Relaxed structures from a DFT study of interstitial H near the interface of HfO2/SiO2 on Si0.75Ge0.25(001) strained to Si

They can include metastable forms and reference structures, such as a clean host or a free molecule. Learned potentials proposed many of the starting structures, and made any amorphous part.

A periodic cell (Ge22H5Hf33O130Si100, charge +1), relaxed in r2SCAN:
290
Lattice="10.8885 0 0 0 10.8885 0 1.0626 -0.3853 38.1647" pbc="T T T"
O 2.816 2.739 0.105
Si 4.023 3.835 0.236
O 8.28 8.114 0.158
Si 9.451 9.244 0.216
Si 1.562 1.727 0.327
Si 1.967 7.027 0.293
Si 4.037 9.366 0.299
Si 7.177 6.954 0.409
Si 7.474 1.776 0.486
Si 9.111 3.546 0.5
Si 0.21 8.098 1.513
Ge 2.785 0.029 1.555
Si 8.476 0.021 1.643
Si 5.644 2.736 1.619
Si 3.032 5.475 1.647
Ge 5.551 8.145 1.643
Ge 10.919 2.719 1.776
Ge 8.263 5.357 1.75
Si 4.256 1.34 2.951
Ge 1.518 4.18 3.009
Si 9.771 6.753 2.98
Si 1.481 9.485 2.982
Ge 6.98 9.582 2.98
Si 6.875 4.052 3.148
Si 4.294 6.771 3.122
Si 9.725 1.258 3.185
Si 5.569 0 4.391
Ge 2.888 2.698 4.368
Si 8.3 2.67 4.441
Ge 8.357 8.122 4.36
Si 2.867 8.159 4.384
Si 5.603 5.43 4.525
Si 0.159 5.466 4.458
Si 0.211 10.8 4.481
Si 1.54 1.326 5.811
Si 6.931 1.323 5.775
Si 9.686 4.045 5.796
Si 4.212 4.061 5.8
Si 1.523 6.817 5.782
Si 6.994 6.786 5.833
Si 4.239 9.502 5.785
Si 9.693 9.478 5.791
Si 2.911 -0.003 7.175
Ge 8.307 -0.047 7.162
Ge 5.562 2.673 7.165
Si 11.043 2.675 7.178
Ge 2.858 5.43 7.183
Si 8.357 5.421 7.181
Si 5.606 8.14 7.182
Ge 11.013 8.108 7.196
Si 4.235 1.32 8.597
Si 9.686 1.314 8.561
Si 1.481 4.055 8.563
Ge 6.948 4.073 8.566
Si 9.67 6.737 8.611
Si 4.268 6.763 8.57
Ge 1.508 9.542 8.569
Si 6.961 9.472 8.58
Si 5.632 -0.03 9.932
Si 2.873 2.735 9.912
Si 10.971 -0.048 9.977
Ge 8.311 2.655 9.977
Si 5.586 5.417 9.986
Si 11.033 5.389 9.976
Ge 2.89 8.121 9.956
Si 8.303 8.098 9.96
Si 1.49 1.373 11.201
Si 9.639 4.077 11.338
Si 1.485 6.763 11.344
Si 4.305 9.497 11.271
Si 6.945 1.28 11.389
Si 4.232 4.039 11.364
Si 6.95 6.758 11.352
Si 9.637 9.425 11.385
Ge 2.893 0.018 12.51
Ge 10.95 2.626 12.649
Si 5.581 2.648 12.746
Si 2.941 5.539 12.705
Ge 5.599 8.136 12.743
Ge 8.279 5.391 12.803
Si 11.046 8.089 12.773
Si 8.257 10.755 12.765
Ge 1.681 3.94 13.876
Si 1.609 9.529 13.918
Si 4.26 1.198 14.052
Si 9.684 1.151 14.061
Si 6.852 3.988 14.189
Si 9.666 6.803 14.238
Si 4.186 6.865 14.214
Ge 6.923 9.474 14.328
Si 0.52 0.127 15.322
Si 2.702 2.369 15.272
Si 8.508 2.708 15.274
H 1.034 4.837 15.26
Si 3.195 8.689 15.411
Si 4.989 10.339 15.446
Si 5.753 5.677 15.475
O 9.67 3.83 15.599
Si 8.093 7.842 15.638
O 1.494 1.379 15.724
Si 10.454 5.214 15.796
O 6.992 6.665 15.867
O 3.207 3.128 16.602
O 8.111 1.975 16.675
H 5.257 -0.077 16.833
O 11.226 10.249 16.753
O 5.03 5.373 16.902
O 2.392 8.515 16.864
O 8.646 8.151 17.131
O 10.583 5.431 17.395
Si 1.243 9.293 17.737
O 6.714 3.716 17.907
Si 7.939 2.682 18.132
Si 2.815 3.125 18.179
Si 5.426 4.624 18.279
O 1.303 3.679 18.377
O 11.014 8.294 18.357
O 9.401 3.318 18.505
Si 9.42 8.653 18.472
H 9.213 10.092 18.549
Si 10.708 4.316 18.622
O 2.887 1.621 18.723
O 4.047 3.956 18.835
O 1.972 10.104 18.926
O 7.375 1.631 19.19
O 5.977 5.594 19.44
Si 2.133 0.618 19.738
O 8.821 7.936 19.827
O 0.646 1.234 20.023
O 10.653 4.933 20.098
O 6.691 10.159 20.186
Si 7.518 0.657 20.468
O 9.125 0.426 20.614
Si 6.444 5.247 20.959
O 2.953 0.493 21.106
Si 10.441 1.133 21.196
O 7.893 4.583 21.186
Si 9.16 8.116 21.412
Hf 6.017 8.869 21.509
O 5.34 4.23 21.604
O 6.453 6.732 21.639
O 10.382 9.039 21.696
O 7.048 1.304 21.85
Hf 9.816 4.609 21.843
O 3.266 5.797 21.805
O 10.141 2.563 21.975
O 4.168 8.269 22.01
O 9.329 6.671 22.187
O 2.917 3.163 22.295
Si 3.927 4.41 22.335
O 1.566 7.758 22.28
O 7.863 8.677 22.312
O 11.03 0.357 22.492
Si 3.027 7.232 22.508
O 5.373 10.344 22.762
Hf 3.197 1.062 22.998
O 11.34 4.892 23.23
Hf 0.703 9.285 23.27
Hf 7.611 6.687 23.495
O 2.587 9.983 23.486
Hf 6.594 0.889 23.738
O 4.935 2.022 23.784
O 1.616 1.866 23.878
O 3.862 4.654 23.988
O 6.501 5.06 23.96
Hf 10.456 1.602 24.106
O 8.438 2.027 24.136
O 8.899 4.917 24.051
O 3.358 7.257 24.186
O 5.892 7.658 24.179
Hf 1.873 3.882 24.302
Hf 4.448 9.231 24.304
O 11.474 7.869 24.792
O 10.656 -0.225 24.878
Hf 10.448 6.063 24.878
O 8.761 7.489 24.941
Hf 7.544 3.658 25.139
Hf 5.06 5.965 25.128
O 6.23 10.175 25.073
O 3.735 0.386 25.212
O 11.02 3.15 25.387
O 1.406 5.522 25.592
O 6.623 1.711 25.718
Hf 4.575 2.253 25.914
O 2.742 3.059 26.03
O 5.622 4.059 26.06
Hf 2.168 7.357 26.152
O 3.732 8.808 26.197
O 6.722 6.309 26.462
O 3.774 6.061 26.647
O 8.627 9.801 26.678
O 9.82 6.025 26.754
Hf 6.837 -0.226 26.935
Hf 8.321 7.616 26.941
Hf 10.54 10.469 26.932
O 1.478 0.822 26.993
O 8.023 3.791 27.04
O 1.289 9.156 27.014
Hf 3.033 10.51 27.066
O 9.946 1.504 27.163
Hf 0.954 2.76 27.291
O 4.72 0.898 27.51
O 6.529 8.828 27.721
Hf 6.527 4.936 28.021
O 1.954 6.931 28.212
O 9.982 7.962 28.186
O 7.294 1.155 28.356
O 10.411 3.945 28.351
Hf 8.895 2.528 28.525
O 4.927 3.657 28.549
O 2.263 3.809 28.459
Hf 3.383 5.499 28.63
O 8.037 6.192 28.687
Hf 9.968 5.88 28.907
O 5.234 6.393 28.988
O 2.774 9.751 29.021
O 10.63 10.365 29.013
Hf 0.838 8.539 29.13
Hf 5.617 1.901 29.356
O 0.931 1.893 29.492
O 7.308 3.496 29.547
Hf 5.777 8.331 29.543
O 5.427 10.49 29.805
O 3.745 1.526 30.043
Hf 2.366 2.984 30.344
O 11.086 6.956 30.269
O 9.288 1.909 30.42
O 2.924 5.127 30.52
O 7.385 8.191 30.528
Hf 10.906 0.514 30.731
Hf 3.628 10.379 30.67
O 9.54 4.689 30.889
O 4.411 8.48 31.041
O 0.907 9.383 31.038
O 5.855 2.531 31.389
Hf 7.934 3.263 31.542
O 1.953 0.875 31.744
O 1.06 3.712 31.792
Si 10.579 4.521 32.106
Si 7.71 8.412 32.095
O 3.502 3.395 32.219
O 7.076 4.944 32.226
Hf 11.162 7.887 32.295
O 9.883 0.111 32.42
O 2.391 7.231 32.411
O 9.172 7.855 32.366
O 7.462 9.966 32.444
Hf 2.516 5.201 32.597
Si 4.833 2.618 32.663
O 7.807 1.721 32.774
O 11.234 5.83 32.776
O 3.214 9.851 32.847
O 6.5 7.605 32.92
O 4.263 1.131 33.031
Si 8.407 0.258 33.058
Si 2.749 0.49 33.133
O 4.72 5.956 33.082
Hf 4.051 7.964 33.115
O 9.761 3.595 33.203
Si 6.369 5.95 33.239
O 5.428 3.33 34.008
O 11.187 8.722 34.101
O 1.918 0.786 34.45
O 2.435 5.183 34.561
O 8.257 0.063 34.683
O 7.168 5.837 34.659
Si 9.97 3.431 34.864
O 3.411 7.596 34.974
O 11.495 2.884 35.217
O 8.78 2.5 35.408
O 9.625 4.905 35.419
O 9.245 7.458 35.411
O 3.475 2.534 35.493
Si 5.101 2.79 35.527
Si 10.746 8.122 35.523
Si 1.941 1.958 35.578
Si 8.473 6.048 35.612
Si 2.431 6.429 35.587
Si 7.795 1.232 35.694
O 6.183 1.56 35.654
O 11.814 6.961 35.881
O 5.426 3.763 36.803
O 10.795 9.18 36.793
O 1.833 1.256 37.041
O 2.829 5.837 37.059
O 7.854 5.954 37.116
O 8.107 0.755 37.202
H 5.759 9.558 37.264
H 10.678 3.607 37.353
O 3.98 7.888 37.994

A periodic cell (Ge22H5Hf33O130Si100, net moment 1 μB), relaxed in r2SCAN:
290
Lattice="10.8885 0 0 0 10.8885 0 1.0626 -0.3853 38.1647" pbc="T T T"
O 2.842 2.735 0.08
O 8.311 8.105 0.135
Si 4.045 3.836 0.228
Si 9.472 9.244 0.21
Si 1.589 1.723 0.323
Si 1.992 7.031 0.292
Si 4.066 9.361 0.288
Si 7.201 6.953 0.406
Si 7.496 1.776 0.485
Si 9.136 3.543 0.491
Ge 2.818 0.027 1.545
Si 0.238 8.105 1.506
Si 8.503 0.021 1.636
Si 5.67 2.741 1.613
Si 3.06 5.476 1.639
Ge 5.582 8.148 1.635
Ge 8.295 5.358 1.74
Ge 0.061 2.72 1.766
Si 4.288 1.341 2.944
Ge 1.552 4.175 2.998
Si 9.804 6.754 2.971
Si 1.515 9.487 2.976
Ge 7.013 9.58 2.974
Si 6.91 4.054 3.141
Si 4.328 6.77 3.112
Si 9.759 1.257 3.175
Si 5.605 0.002 4.38
Ge 2.923 2.7 4.362
Si 8.339 2.672 4.432
Si 0.198 5.465 4.442
Ge 8.393 8.124 4.353
Si 2.905 8.16 4.376
Si 5.64 5.434 4.518
Si 0.247 10.805 4.473
Si 1.578 1.328 5.806
Si 6.971 1.324 5.762
Si 9.731 4.047 5.786
Si 4.25 4.065 5.791
Si 1.564 6.809 5.765
Si 7.032 6.79 5.828
Si 4.28 9.505 5.776
Si 9.732 9.48 5.781
Ge 5.603 2.675 7.148
Si 2.953 -0.001 7.166
Ge 8.349 -0.041 7.152
Si 0.201 2.682 7.176
Ge 2.903 5.437 7.178
Si 8.404 5.426 7.167
Si 5.648 8.148 7.178
Ge 11.055 8.099 7.172
Ge 6.995 4.077 8.539
Ge 1.553 9.522 8.538
Si 4.281 1.325 8.584
Si 9.728 1.318 8.554
Si 1.533 4.06 8.561
Si 9.715 6.743 8.603
Si 4.316 6.771 8.57
Si 7.007 9.482 8.575
Si 11.022 -0.071 9.938
Si 5.677 -0.02 9.927
Si 2.939 2.743 9.907
Ge 8.348 2.667 9.961
Si 5.649 5.419 9.966
Si 11.081 5.399 9.966
Ge 2.931 8.127 9.953
Si 8.353 8.112 9.957
Si 1.543 1.34 11.136
Si 9.689 4.074 11.316
Si 1.538 6.764 11.345
Si 7.011 6.759 11.341
Si 4.352 9.506 11.267
Si 6.986 1.297 11.385
Si 4.309 4.058 11.358
Si 9.692 9.435 11.386
Ge 2.952 0.048 12.502
Ge 11.03 2.595 12.554
Si 2.975 5.497 12.684
Ge 5.64 8.129 12.729
Si 8.304 -0.105 12.758
Si 5.654 2.678 12.77
Ge 8.371 5.426 12.798
Si 11.083 8.081 12.781
Ge 1.58 4.013 13.823
Si 1.652 9.545 13.886
Si 9.739 1.207 14.025
Si 4.26 1.285 14.069
Si 6.968 4.032 14.195
Si 4.211 6.856 14.188
Si 9.753 6.779 14.288
Ge 6.954 9.496 14.295
Si 2.629 2.485 15.223
Si 0.551 0.149 15.276
Si 8.688 2.822 15.292
Si 3.235 8.705 15.379
Si 5.012 10.38 15.409
Si 5.805 5.701 15.454
Si 8.137 7.866 15.614
O 1.527 1.384 15.711
O 9.915 3.855 15.656
O 7.009 6.719 15.875
H 1.201 5.291 15.981
Si 10.608 5.311 15.973
O 3.112 3.223 16.584
O 8.188 2.073 16.66
O 11.229 10.253 16.703
H 5.303 -0.083 16.808
O 2.428 8.55 16.841
O 5.078 5.368 16.878
O 8.662 8.222 17.116
O 10.234 5.513 17.573
Si 1.261 9.321 17.687
O 6.599 3.605 17.983
Si 7.898 2.654 18.143
Si 2.697 3.229 18.147
Si 5.369 4.614 18.27
O 11.053 8.313 18.338
O 1.175 3.772 18.351
Si 9.454 8.654 18.462
H 9.262 10.091 18.605
O 2.793 1.735 18.726
O 9.305 3.303 18.666
Si 10.57 4.364 18.686
O 3.932 4.063 18.815
O 1.974 10.162 18.875
O 7.376 1.497 19.118
O 5.956 5.568 19.438
Si 2.088 0.668 19.698
O 8.853 7.913 19.816
O 0.582 1.225 20.015
O 10.623 4.926 20.192
O 6.662 10.103 20.189
Si 7.481 0.609 20.449
O 9.079 0.384 20.686
Si 6.397 5.216 20.957
O 2.912 0.526 21.073
Si 10.408 1.106 21.207
O 7.839 4.557 21.235
Si 9.138 8.086 21.407
Hf 5.98 8.825 21.501
O 5.285 4.202 21.599
O 6.398 6.698 21.646
O 10.336 9.025 21.74
O 6.973 1.296 21.806
O 3.224 5.785 21.815
Hf 9.76 4.572 21.884
O 10.11 2.526 22.013
O 4.125 8.254 22.036
O 9.296 6.647 22.202
O 2.856 3.159 22.305
Si 3.88 4.395 22.335
O 1.523 7.738 22.301
O 7.824 8.635 22.3
O 11.04 0.343 22.494
Si 2.984 7.214 22.523
O 5.349 10.316 22.751
Hf 3.146 1.05 22.966
O 11.302 4.876 23.26
Hf 0.671 9.275 23.284
Hf 7.576 6.663 23.49
O 2.561 9.975 23.476
Hf 6.556 0.878 23.702
O 4.888 1.996 23.764
O 1.591 1.85 23.898
O 3.829 4.633 23.992
O 6.464 5.035 23.967
Hf 10.428 1.589 24.102
O 8.402 2.007 24.126
O 8.862 4.901 24.077
O 3.321 7.236 24.2
O 5.858 7.636 24.184
Hf 1.839 3.866 24.311
Hf 4.418 9.216 24.295
O 11.444 7.859 24.812
O 10.623 -0.241 24.881
Hf 10.419 6.054 24.883
O 8.724 7.474 24.943
Hf 7.508 3.636 25.141
Hf 5.028 5.946 25.131
O 6.205 10.164 25.056
O 3.708 0.362 25.219
O 10.987 3.127 25.397
O 1.372 5.507 25.61
O 6.584 1.696 25.698
Hf 4.538 2.231 25.891
O 2.711 3.046 26.042
O 5.588 4.039 26.073
Hf 2.142 7.342 26.159
O 3.706 8.793 26.197
O 6.691 6.296 26.468
O 3.747 6.044 26.654
O 8.602 9.788 26.675
O 9.786 6.015 26.76
Hf 6.813 -0.232 26.913
Hf 8.292 7.603 26.938
Hf 10.516 10.453 26.933
O 1.452 0.805 26.998
O 7.992 3.775 27.042
O 1.267 9.144 27.02
Hf 3.011 10.496 27.064
O 9.921 1.485 27.17
Hf 0.931 2.745 27.295
O 4.691 0.9 27.508
O 6.498 8.827 27.713
Hf 6.501 4.926 28.026
O 1.934 6.923 28.221
O 9.958 7.954 28.185
O 7.265 1.148 28.342
O 10.384 3.933 28.351
Hf 8.869 2.516 28.522
O 2.234 3.805 28.465
O 4.899 3.666 28.579
Hf 3.365 5.49 28.637
O 8.011 6.182 28.693
Hf 9.943 5.87 28.906
O 5.213 6.394 28.991
O 2.755 9.739 29.025
O 10.608 10.354 29.017
Hf 0.817 8.528 29.13
Hf 5.594 1.893 29.35
O 0.914 1.883 29.495
O 7.289 3.484 29.547
Hf 5.76 8.329 29.539
O 5.407 10.487 29.806
O 3.725 1.516 30.043
Hf 2.35 2.977 30.344
O 11.062 6.945 30.268
O 9.267 1.895 30.418
O 2.904 5.118 30.526
O 7.371 8.193 30.523
Hf 10.889 0.503 30.73
Hf 3.609 10.371 30.671
O 9.525 4.675 30.889
O 4.397 8.474 31.038
O 0.891 9.371 31.038
O 5.841 2.516 31.385
Hf 7.918 3.25 31.541
O 1.938 0.861 31.745
O 1.045 3.697 31.795
Si 10.565 4.507 32.106
Si 7.698 8.406 32.09
O 3.49 3.383 32.22
O 7.064 4.934 32.222
Hf 11.15 7.874 32.295
O 9.87 0.104 32.421
O 2.38 7.217 32.408
O 9.159 7.847 32.36
O 7.45 9.957 32.447
Hf 2.501 5.188 32.602
Si 4.821 2.605 32.661
O 7.792 1.71 32.774
O 11.221 5.817 32.774
O 3.2 9.839 32.846
O 6.489 7.596 32.913
O 4.252 1.117 33.023
Si 8.395 0.25 33.062
Si 2.737 0.478 33.133
O 4.712 5.946 33.084
Hf 4.04 7.952 33.112
O 9.748 3.582 33.203
Si 6.361 5.941 33.238
O 5.426 3.317 34
O 11.182 8.715 34.093
O 1.912 0.777 34.451
O 2.43 5.178 34.563
O 8.25 0.055 34.684
O 7.168 5.833 34.653
Si 9.966 3.423 34.865
O 3.403 7.592 34.968
O 11.494 2.876 35.207
O 8.776 2.492 35.404
O 9.624 4.9 35.409
O 9.244 7.454 35.398
O 3.474 2.531 35.478
Si 5.101 2.784 35.525
Si 10.745 8.119 35.52
Si 1.942 1.952 35.579
Si 8.474 6.045 35.61
Si 2.428 6.425 35.59
Si 7.793 1.224 35.7
O 6.18 1.55 35.65
O 11.808 6.953 35.87
O 5.436 3.765 36.787
O 10.806 9.182 36.779
O 1.847 1.251 37.037
O 2.833 5.839 37.057
O 7.861 5.954 37.112
O 8.113 0.75 37.202
H 5.785 9.55 37.248
H 10.695 3.597 37.338
O 4.013 7.88 37.975

A periodic cell (Ge22H5Hf33O130Si100, net moment 1 μB), relaxed in r2SCAN:
290
Lattice="10.8885 0 0 0 10.8885 0 1.0626 -0.3853 38.1647" pbc="T T T"
O 2.829 2.773 0.085
O 8.297 8.142 0.13
Si 4.037 3.867 0.228
Si 9.464 9.275 0.203
Si 1.581 1.754 0.331
Si 1.984 7.061 0.298
Si 4.052 9.395 0.279
Si 7.192 6.986 0.402
Si 7.49 1.806 0.491
Si 9.127 3.577 0.488
Ge 2.811 0.062 1.543
Si 0.228 8.141 1.502
Si 8.501 0.055 1.638
Si 5.663 2.777 1.611
Si 3.057 5.511 1.642
Ge 5.571 8.185 1.625
Ge 8.288 5.395 1.735
Ge 0.052 2.76 1.765
Si 4.277 1.381 2.939
Ge 1.54 4.217 2.998
Si 9.791 6.795 2.964
Si 1.502 9.528 2.97
Ge 7 9.618 2.967
Si 6.899 4.097 3.135
Si 4.319 6.815 3.11
Si 9.75 1.3 3.175
Ge 8.38 8.163 4.346
Si 5.593 0.045 4.373
Ge 2.912 2.741 4.357
Si 8.328 2.719 4.427
Si 0.183 5.512 4.436
Si 2.893 8.206 4.368
Si 0.24 -0.04 4.469
Si 5.633 5.48 4.512
Si 6.955 1.374 5.749
Si 1.567 1.374 5.804
Si 4.238 4.114 5.78
Si 9.715 4.101 5.781
Si 7.022 6.833 5.826
Si 1.546 6.862 5.754
Si 9.714 9.528 5.768
Si 4.263 9.554 5.769
Ge 8.333 0.012 7.134
Ge 5.59 2.726 7.137
Si 2.941 0.047 7.167
Si 11.076 2.737 7.161
Ge 2.883 5.487 7.157
Si 8.388 5.472 7.175
Si 5.636 8.201 7.163
Ge 11.037 8.154 7.16
Si 9.71 1.377 8.529
Si 1.523 4.112 8.547
Ge 6.98 4.114 8.545
Si 4.296 6.824 8.541
Ge 1.525 9.58 8.534
Si 4.272 1.382 8.578
Si 9.701 6.805 8.597
Si 6.986 9.544 8.558
Si 5.669 0.043 9.924
Si 11 0.011 9.92
Si 2.927 2.799 9.897
Si 5.609 5.468 9.939
Si 11.072 5.454 9.948
Ge 2.915 8.172 9.93
Si 8.337 8.191 9.937
Ge 8.335 2.694 9.967
Si 1.517 1.417 11.129
Si 4.305 9.592 11.241
Si 9.675 4.129 11.289
Si 1.54 6.807 11.33
Si 6.958 6.843 11.28
Si 6.976 1.329 11.419
Si 4.292 4.112 11.358
Si 9.659 9.542 11.364
Ge 2.913 0.12 12.499
Ge 11.043 2.689 12.553
Si 2.966 5.535 12.7
Ge 8.305 5.493 12.695
Ge 5.57 8.188 12.66
Si 11.073 8.183 12.68
Si 8.306 -0.044 12.831
Si 5.639 2.73 12.772
Ge 1.563 4.079 13.901
Si 1.619 9.599 13.874
Si 4.267 1.306 14.069
Si 9.76 1.337 14.053
Si 9.717 6.862 14.079
Si 6.972 4.108 14.164
Si 4.221 6.911 14.186
Ge 7.317 9.906 14.879
Si 2.634 2.489 15.239
Si 10.914 5.234 15.232
Si 0.522 0.179 15.307
Si 8.711 2.99 15.326
Si 3.227 8.75 15.343
Si 5.839 5.771 15.446
Si 5.001 10.39 15.422
Si 8.269 7.847 15.674
O 1.549 1.375 15.755
O 9.814 4.124 15.801
H 7.956 0.031 15.862
O 7.041 6.795 15.854
H 0.784 5.854 16.339
O 3.087 3.28 16.584
O 8.18 2.251 16.68
O 11.17 10.236 16.712
H 5.052 -0.01 16.835
O 2.448 8.634 16.817
O 5.14 5.412 16.877
O 8.915 8.002 17.176
Si 1.265 9.359 17.685
Si 2.624 3.363 18.131
O 6.502 3.573 18.106
Si 7.881 2.728 18.193
O 1.098 3.948 18.249
O 10.085 5.88 18.209
Si 5.331 4.67 18.291
Si 9.816 7.463 18.409
O 11.229 8.249 18.415
O 9.262 3.445 18.697
O 2.724 1.89 18.763
O 3.845 4.221 18.795
Si 10.544 4.458 18.847
O 1.966 10.266 18.828
O 7.469 1.489 19.123
O 5.942 5.608 19.465
Si 2.084 0.747 19.69
O 9.023 7.703 19.831
O 0.585 1.278 20.057
O 6.689 10.058 20.146
Si 7.551 0.537 20.414
O 10.773 4.702 20.419
O 9.148 0.249 20.602
O 2.94 0.545 21.041
Si 6.396 5.191 20.969
Si 10.408 1.025 21.22
O 7.844 4.533 21.227
Si 9.207 7.976 21.42
Hf 6.012 8.79 21.476
O 5.296 4.152 21.595
O 6.396 6.654 21.69
O 7.09 1.2 21.807
O 3.258 5.744 21.829
O 10.37 8.948 21.773
Hf 9.722 4.449 22.003
O 10.036 2.403 22.071
O 4.162 8.215 22.052
O 7.863 8.56 22.237
O 2.865 3.125 22.322
O 9.337 6.567 22.274
O 1.56 7.689 22.314
Si 3.898 4.351 22.352
O 11.068 0.273 22.499
Si 3.023 7.172 22.535
O 5.405 10.263 22.739
Hf 3.155 1.02 22.949
O 11.297 4.799 23.318
Hf 0.707 9.224 23.297
Hf 7.584 6.623 23.513
O 2.6 9.942 23.457
Hf 6.589 0.837 23.696
O 4.911 1.941 23.744
O 1.602 1.804 23.9
O 3.848 4.582 24.011
O 6.474 4.99 23.987
Hf 10.445 1.527 24.122
O 8.864 4.847 24.124
O 8.417 1.967 24.173
O 3.353 7.19 24.212
O 5.885 7.599 24.219
Hf 1.854 3.816 24.34
Hf 4.449 9.179 24.292
O 11.471 7.815 24.827
Hf 10.435 6.021 24.9
O 10.643 10.589 24.897
O 8.737 7.441 24.961
O 6.227 10.135 25.054
O 3.722 0.324 25.225
Hf 7.508 3.59 25.182
Hf 5.042 5.905 25.152
O 11.006 3.057 25.424
O 1.384 5.466 25.634
O 6.586 1.657 25.709
Hf 4.545 2.182 25.883
O 2.723 2.998 26.066
O 5.591 3.995 26.099
Hf 2.161 7.303 26.177
O 3.719 8.759 26.194
O 6.705 6.255 26.489
O 3.763 6.008 26.675
O 8.607 9.755 26.688
O 9.795 5.98 26.776
Hf 6.825 -0.259 26.92
O 1.459 0.761 27.013
Hf 8.301 7.571 26.953
O 1.284 9.105 27.034
Hf 10.526 10.406 26.953
O 7.999 3.741 27.074
Hf 3.024 10.46 27.068
O 9.926 1.437 27.197
Hf 0.941 2.7 27.321
O 4.694 0.878 27.518
O 6.495 8.804 27.721
Hf 6.512 4.9 28.058
O 1.947 6.889 28.236
O 9.975 7.929 28.187
O 7.267 1.117 28.356
O 10.392 3.896 28.366
Hf 8.879 2.478 28.542
O 2.241 3.775 28.484
O 4.904 3.657 28.622
Hf 3.381 5.455 28.659
O 8.026 6.155 28.714
Hf 9.958 5.837 28.915
O 5.225 6.375 29.013
O 2.773 9.706 29.031
O 10.621 10.319 29.037
Hf 0.835 8.496 29.142
Hf 5.597 1.864 29.366
O 0.922 1.851 29.511
O 7.298 3.451 29.567
Hf 5.762 8.315 29.551
O 5.409 10.472 29.826
O 3.727 1.493 30.058
O 11.07 6.921 30.279
O 9.276 1.864 30.438
Hf 2.354 2.953 30.363
O 2.901 5.098 30.544
O 7.379 8.19 30.527
Hf 10.897 0.474 30.748
Hf 3.605 10.349 30.684
O 9.534 4.652 30.896
O 4.399 8.455 31.052
O 0.917 9.346 31.05
O 5.847 2.489 31.401
Hf 7.925 3.227 31.556
O 1.944 0.841 31.763
O 1.049 3.672 31.815
Si 10.57 4.489 32.115
Si 7.705 8.387 32.097
O 3.495 3.364 32.233
O 7.065 4.913 32.227
Hf 11.157 7.853 32.302
O 9.876 0.076 32.439
O 2.385 7.197 32.422
O 9.165 7.824 32.363
O 7.456 9.935 32.47
Hf 2.507 5.168 32.62
Si 4.827 2.586 32.675
O 7.8 1.689 32.789
O 11.227 5.797 32.785
O 6.491 7.574 32.911
O 3.207 9.822 32.863
O 4.257 1.102 33.047
Si 8.402 0.229 33.081
O 4.714 5.926 33.096
Hf 4.047 7.935 33.121
Si 2.744 0.461 33.152
O 9.743 3.572 33.212
Si 6.364 5.921 33.242
O 5.432 3.309 34.007
O 11.187 8.71 34.092
O 1.915 0.767 34.466
O 2.428 5.173 34.582
O 8.251 0.047 34.705
O 7.173 5.821 34.656
Si 9.964 3.42 34.874
O 3.406 7.587 34.978
O 11.492 2.872 35.208
O 8.773 2.491 35.413
O 9.625 4.899 35.416
O 9.246 7.455 35.395
O 3.474 2.53 35.482
Si 5.101 2.785 35.533
Si 10.745 8.124 35.521
Si 1.941 1.951 35.584
Si 8.476 6.046 35.612
Si 2.426 6.426 35.601
Si 7.79 1.223 35.711
O 6.178 1.551 35.665
O 11.808 6.96 35.881
O 5.433 3.78 36.785
O 10.802 9.2 36.77
O 1.842 1.263 37.048
O 2.83 5.852 37.072
O 7.86 5.971 37.113
O 8.109 0.76 37.217
H 5.766 9.582 37.236
H 10.689 3.627 37.335
O 3.997 7.914 37.971
